Task: estimate the r2SCAN+rVV10 result for C17H14AuClN2 in P-1, No. 2.
Answer: gold electric field gradient (V_zz) -65.6 ×10²¹ V/m², η of the EFG at Au 0.04, Au quadrupolar coupling magnitude 868 MHz and max. NQR freq. (Au) 434 MHz

Task: estimate the DFT (r2SCAN) result for CaLaAu2Zn2 in P-3m1, No. 164.
Answer: gold electric field gradient (V_zz) 33.4 ×10²¹ V/m², η of the EFG at Au 0.00, Au quadrupolar coupling magnitude 442 MHz and max. NQR freq. (Au) 221 MHz

Q: What does DFT (r2SCAN) give for MnAu2Zn5 in I4/mmm?
A: The gold electric field gradient (V_zz) is 6.48 ×10²¹ V/m² and the η of the EFG at Au is 0.00.

Q: What does DFT (r2SCAN) give for Ti8PtAu3 in P4/mmm, No. 123?
A: The platinum electric field gradient (V_zz) is -21.9 ×10²¹ V/m² and the η of the EFG at Pt is 0.00.

Q: What does DFT (r2SCAN) give for HfTi2Ir in Immm, No. 71?
A: The hafnium electric field gradient (V_zz) is -9.95 ×10²¹ V/m², the η of the EFG at Hf is 0.19, the Hf quadrupolar coupling magnitude is 811 MHz and the max. NQR freq. (Hf) is 173 MHz.

Task: estimate the DFT (r2SCAN) result for GaIrO4 in P21/c.
Answer: iridium electric field gradient (V_zz) 28.3 ×10²¹ V/m² and η of the EFG at Ir 0.69

Task: estimate the DFT (r2SCAN) result for ScAu2Sb in P4/mmm.
Answer: gold electric field gradient (V_zz) -6.53 ×10²¹ V/m² and η of the EFG at Au 0.59

Q: What does DFT (r2SCAN) give for CaIrPtSi2 in I-4m2, No. 119?
A: The iridium electric field gradient (V_zz) is -11.5 ×10²¹ V/m² and the η of the EFG at Ir is 0.00.

Task: estimate the DFT (r2SCAN) result for La3Au2In3 in P-62m, No. 189.
Answer: gold electric field gradient (V_zz) 20.8 ×10²¹ V/m² and η of the EFG at Au 0.00

Q: What does DFT (r2SCAN) give for Rh2AuSi in P4/mmm, No. 123?
A: The silicon electric field gradient (V_zz) is -1.60 ×10²¹ V/m².

Task: estimate the DFT (r2SCAN) result for BaSr2LaRh in P4/mmm.
Answer: barium electric field gradient (V_zz) 0.39 ×10²¹ V/m², η of the EFG at Ba 0.00, Ba quadrupolar coupling magnitude 2.20 MHz and max. NQR freq. (Ba) 1.10 MHz

Task: estimate the DFT (r2SCAN) result for Sr2LaIrO6 in P21/c, No. 14.
Answer: iridium electric field gradient (V_zz) 23.2 ×10²¹ V/m², η of the EFG at Ir 0.60, Ir quadrupolar coupling magnitude 458 MHz and max. NQR freq. (Ir) 242 MHz